Simulation summary

- cubic thallium hexachlorostannate (Fm-3m, cubic), at 1 GPa: RPBE mh* (harmonic average over directions) 0.973 m₀
- trigonal SnPtS₄ (P-3m1, trigonal): rVV10 mh* (harmonic average over directions) 1.365 m₀
- LiBiO3 (R3c): LAK mh* (harmonic average over directions) 1.991 m₀
- rhombohedral ordered Ga₀.₇₅Al₀.₂₅P (R3m, rhombohedral): DFT (PBEsol) mh* (harmonic average over directions) 0.234 m₀
- Ba2BiTaS6 (Fm-3m): r2SCAN meta-GGA mh* (harmonic average over directions) 0.602 m₀
- rhombohedral KNbSe₃ (R3m, rhombohedral): mBJ mh* (harmonic average over directions) 0.591 m₀
- monoclinic ordered Mg₀.₈₇₅Cd₀.₁₂₅O (P2/m, monoclinic), on the lattice of Mg7ZnO8: DFT (PBE) mh* (harmonic average over directions) 1.343 m₀
- monoclinic ordered Hf₀.₅Zr₀.₅O₂ (P2₁/m, monoclinic), -1% biaxial strain in the (001) plane: DFT (PBEsol) (remark: doubtful) mh* (harmonic average over directions) 1.874 m₀
- PbSi2N4 (Pm): GFN1-xTB (tight binding) (remark: doubtful) mh* (harmonic average over directions) 2.929 m₀
- BiPSeTe₂, free-standing 2D crystal: DFT (PBE) mh* (harmonic average over directions) 0.316 m₀, mean 2D Young's modulus 69.73 N/m
- HfZrSiGeTe8, sheet: DFT (PBE) mh* (harmonic average over directions) 0.205 m₀
- rhombohedral ScSb₃Se₄Te₂ (R3m, rhombohedral), +1% uniaxial strain along [0001]: DFT-LDA (remark: doubtful: the gap is so narrow that the bands may be inverted) mh* (harmonic average over directions) 0.113 m₀